Calculated properties

According to r²SCAN+rVV10 with HSE06 band edges, a Ga2Se3(010)/ZnGeP2(110) heterostructure has a valence band offset (Ga2Se3 relative to ZnGeP2) of -0.718 eV and a conduction band offset (Ga2Se3 relative to ZnGeP2) of -0.529 eV.
According to r²SCAN+rVV10 with HSE06 band edges, a LiZnN(110)/Ca3AsN(100) heterostructure has a valence band offset (LiZnN relative to Ca3AsN) of -0.322 eV and a conduction band offset (LiZnN relative to Ca3AsN) of -0.0531 eV.
At the r²SCAN+rVV10 with HSE06 band edges level, a KO(110)/SnO2(100) heterostructure shows a valence band offset (KO relative to SnO2) of 1.40 eV and a conduction band offset (KO relative to SnO2) of 2.79 eV.
According to r²SCAN+rVV10 with HSE06 band edges, a Sb2Se3(100)/AlInN2(100) [wurtzite (11-20)] heterostructure has a valence band offset (Sb2Se3 relative to AlInN2) of 1.48 eV and a conduction band offset (Sb2Se3 relative to AlInN2) of 0.309 eV.
At the r²SCAN+rVV10 with HSE06 band edges level, a K3AuO(110)/MgTe(11-20) heterostructure shows a valence band offset (K3AuO relative to MgTe) of 1.69 eV and a conduction band offset (K3AuO relative to MgTe) of -0.0148 eV.
At the r²SCAN+rVV10 with HSE06 band edges level, an AlInAs2(100) [zincblende (110)]/CaSnF6(01-12) heterostructure shows a valence band offset (AlInAs2 relative to CaSnF6) of 6.64 eV and a conduction band offset (AlInAs2 relative to CaSnF6) of 0.0648 eV.
At the r²SCAN+rVV10 with HSE06 band edges level, a CuInSe2(110)/Li2S(110) heterostructure shows a valence band offset (CuInSe2 relative to Li2S) of 1.71 eV and a conduction band offset (CuInSe2 relative to Li2S) of -1.87 eV.
At the r²SCAN+rVV10 with HSE06 band edges level, a Pb2ZrTiO6(110) [perovskite (100)]/InP(100) heterostructure shows a valence band offset (Pb2ZrTiO6 relative to InP) of -1.04 eV.
At the r²SCAN+rVV10 with HSE06 band edges level, a ZnWO4(010)/CaWO4(101) heterostructure shows a valence band offset (ZnWO4 relative to CaWO4) of -0.500 eV and a conduction band offset (ZnWO4 relative to CaWO4) of -1.73 eV.
According to r²SCAN+rVV10 with HSE06 band edges, a NaTlO2(10-14)/Si2CN4(100) heterostructure has a valence band offset (NaTlO2 relative to Si2CN4) of -1.10 eV and a conduction band offset (NaTlO2 relative to Si2CN4) of -5.04 eV.
According to r²SCAN+rVV10 with HSE06 band edges, an YI3(0001)/LaSeF(0001) heterostructure has a valence band offset (YI3 relative to LaSeF) of -2.24 eV and a conduction band offset (YI3 relative to LaSeF) of -1.31 eV.
According to r²SCAN+rVV10 with HSE06 band edges, a SnO2(101)/CaMg2As2(0001) heterostructure has a valence band offset (SnO2 relative to CaMg2As2) of -2.85 eV and a conduction band offset (SnO2 relative to CaMg2As2) of -1.84 eV.
According to r²SCAN+rVV10 with HSE06 band edges, a Bi2O2Se(103)/PtP2(110) heterostructure has a valence band offset (Bi2O2Se relative to PtP2) of -0.618 eV and a conduction band offset (Bi2O2Se relative to PtP2) of -1.43 eV.
According to r²SCAN+rVV10 with HSE06 band edges, a TlInSe2(211)/LiRhO2(10-14) heterostructure has a valence band offset (TlInSe2 relative to LiRhO2) of 0.420 eV and a conduction band offset (TlInSe2 relative to LiRhO2) of -2.01 eV.
According to r²SCAN+rVV10 with HSE06 band edges, a PbI2(0001) [4H polytype]/Ba3P4(010) heterostructure has a valence band offset (PbI2 relative to Ba3P4) of -1.76 eV and a conduction band offset (PbI2 relative to Ba3P4) of -0.635 eV.
According to r²SCAN+rVV10 with HSE06 band edges, a SrSi6N8(010)/rhombohedral Al2O3(0001) heterostructure has a valence band offset (SrSi6N8 relative to Al2O3) of 1.54 eV and a conduction band offset (SrSi6N8 relative to Al2O3) of -2.21 eV.
At the r²SCAN+rVV10 with HSE06 band edges level, an AgInSe2(110)/LaYO3(001) heterostructure, fit 2 shows a valence band offset (AgInSe2 relative to LaYO3) of 1.21 eV and a conduction band offset (AgInSe2 relative to LaYO3) of -4.27 eV.
At the r²SCAN+rVV10 with HSE06 band edges level, a SrMg2Sb2(10-11)/CdTe(100) heterostructure, fit 2 shows a valence band offset (SrMg2Sb2 relative to CdTe) of 0.516 eV and a conduction band offset (SrMg2Sb2 relative to CdTe) of 0.519 eV.
According to r²SCAN+rVV10 with HSE06 band edges, a La2Zr2O7(110)/NaCl(110) heterostructure has a valence band offset (La2Zr2O7 relative to NaCl) of 0.796 eV and a conduction band offset (La2Zr2O7 relative to NaCl) of -0.343 eV.
At the r²SCAN+rVV10 with HSE06 band edges level, a CsGeI3(11-20)/BaSnO3(110) heterostructure shows a valence band offset (CsGeI3 relative to BaSnO3) of 2.12 eV and a conduction band offset (CsGeI3 relative to BaSnO3) of 0.600 eV.
At the r²SCAN+rVV10 with HSE06 band edges level, a BaSrTi2O6(110) [perovskite (100)]/Ba2MgWO6(100) heterostructure shows a valence band offset (BaSrTi2O6 relative to Ba2MgWO6) of 0.485 eV and a conduction band offset (BaSrTi2O6 relative to Ba2MgWO6) of -0.499 eV.
According to r²SCAN+rVV10 with HSE06 band edges, a SrBiO3(011)/InVO4(011) heterostructure has a valence band offset (SrBiO3 relative to InVO4) of 2.21 eV and a conduction band offset (SrBiO3 relative to InVO4) of -1.35 eV.
According to r²SCAN+rVV10 with HSE06 band edges, a ZnFe2O4(110)/Ba2BiSbO6(11-20) heterostructure has a valence band offset (ZnFe2O4 relative to Ba2BiSbO6) of -0.395 eV and a conduction band offset (ZnFe2O4 relative to Ba2BiSbO6) of -0.209 eV.
At the r²SCAN+rVV10 with HSE06 band edges level, an InGaSb2(100) [zincblende (110)]/Se(10-10) heterostructure shows a valence band offset (InGaSb2 relative to Se) of 0.152 eV and a conduction band offset (InGaSb2 relative to Se) of -1.31 eV.
At the r²SCAN+rVV10 with HSE06 band edges level, a SrBi2Ta2O9(100)/Bi2TeO6(010) heterostructure shows a valence band offset (SrBi2Ta2O9 relative to Bi2TeO6) of 0.120 eV and a conduction band offset (SrBi2Ta2O9 relative to Bi2TeO6) of 0.890 eV.
According to r²SCAN+rVV10 with HSE06 band edges, a TiS3(001)/AlInAs2(100) [zincblende (110)] heterostructure has a valence band offset (TiS3 relative to AlInAs2) of -0.473 eV and a conduction band offset (TiS3 relative to AlInAs2) of -0.784 eV.
According to r²SCAN+rVV10 with HSE06 band edges, Pca21 ZrO2(100) on I-42m Cu2ZnGeS4(001) has a valence band offset (ZrO2 relative to Cu2ZnGeS4) of -3.33 eV and a conduction band offset (ZrO2 relative to Cu2ZnGeS4) of 0.511 eV.
According to r²SCAN+rVV10 with HSE06 band edges, a CrN(100)/PtGeSe(100) heterostructure, fit 3 has a valence band offset (CrN relative to PtGeSe) of -0.335 eV and a conduction band offset (CrN relative to PtGeSe) of 0.386 eV.
At the r²SCAN+rVV10 with HSE06 band edges level, a CaSe(100)/Na3As(0001) heterostructure shows a valence band offset (CaSe relative to Na3As) of -1.26 eV and a conduction band offset (CaSe relative to Na3As) of 0.871 eV.
At the r²SCAN+rVV10 with HSE06 band edges level, a Si(100)/tetragonal HfO2(100) heterostructure, fit 2 shows a valence band offset (Si relative to HfO2) of 3.79 eV and a conduction band offset (Si relative to HfO2) of -1.40 eV. Measurements on the interface of Si with HfO2 find a valence band offset of 2.5 eV (in size, film, internal photoemission) and a conduction band offset of 1.5 eV (HfO2's edge is the higher, film, XPS).
At the r²SCAN+rVV10 with HSE06 band edges level, a Mg2Si(111)/CaZnF4(001) heterostructure shows a valence band offset (Mg2Si relative to CaZnF4) of 6.73 eV and a conduction band offset (Mg2Si relative to CaZnF4) of -0.560 eV.
According to r²SCAN+rVV10 with HSE06 band edges, a BeS(110)/BaTe2(100) heterostructure, fit 2 has a valence band offset (BeS relative to BaTe2) of -2.98 eV and a conduction band offset (BeS relative to BaTe2) of 0.0213 eV.